Calculated properties

According to r2SCAN, La3Ag4Al2 (C2/m) has a states at the Fermi level per eV per atom of its element (La 5d) of 1.10, a states at the Fermi level per eV per atom of its element (La 4f) of 0.14, a states at the Fermi level per eV per atom of its element (Ag 4d) of 0.071 and a states at the Fermi level per eV per atom of its element (Al 3p) of 1.10.